{"formula": "C₁₆H₁₂Cu₂HgI₄N₂S", "sg": "C2/c, #15", "xc": "r²SCAN+rVV10", "electron effective mass [mₑ]": 0.67}
{"formula": "Sr₃Pd₃Ga₈", "sg": "C2/m, #12", "xc": "r2SCAN", "spectral reflectance R(λ) at 450 nm [%]": 57, "spectral reflectance R(λ) at 550 nm [%]": 63, "spectral reflectance R(λ) at 633 nm [%]": 64, "spectral reflectance R(λ) at 650 nm [%]": 64}
{"formula": "Cs₆MoP₄", "sg": "P6₃mc, #186", "xc": "r²SCAN+rVV10", "electron effective mass [mₑ]": 2.80}
{"formula": "ZrMn₃Ni₁₂", "sg": "P4/mmm, #123", "xc": "r2SCAN", "unscreened plasma frequency [eV]": 3.39, "Fermi-surface rms average of v_F [×10⁵ m/s]": 3.50, "resistivity–mean free path product (ρλ) [×10⁻¹⁶ Ω m²]": 18.2, "smallest principal plasma frequency [eV]": 2.55, "highest plasma frequency ω_p in any direction [eV]": 3.74, "ρ_0λ along the best axis [×10⁻¹⁶ Ω m²]": 14.9}
{"formula": "Na₂(OH)I", "sg": "P2₁/m, #11", "xc": "r2SCAN", "minimum O–H interatomic distance [Å]": 0.96, "minimum Na–O interatomic distance [Å]": 2.23, "minimum H–I interatomic distance [Å]": 2.97}
{"formula": "K₃Cm(PO₄)₂", "sg": "P2₁/m, #11", "xc": "r²SCAN shifted to the HSE06 gap", "direct optical absorption onset E_onset at 1 μm⁻¹ [eV]": 6.86, "calculated blueshift of the absorption onset from the bandgap [eV]": 0.16, "direct optical absorption onset E_onset at 10 μm⁻¹ [eV]": 8.16, "direct absorption coefficient at 589 nm [per μm]": 0.00, "photovoltaic efficiency limit of a 0.5 μm film from direct optical transitions [%]": 0.0}
{"formula": "MgZr₂S₄", "sg": "P2/m, #10", "xc": "r2SCAN", "Fermi-level DOS projected onto Zr 4d orbitals (per eV per Zr atom)": 0.94, "Fermi-level DOS projected onto S 3p orbitals (per eV per S atom)": 0.11}
{"formula": "Hf2Cu2Sn", "sg": "P4/mbm", "xc": "r2SCAN", "Cu–Cu nearest-neighbor distance [Å]": 2.38, "minimum Cu–Sn interatomic distance [Å]": 2.62, "minimum Hf–Cu interatomic distance [Å]": 2.79}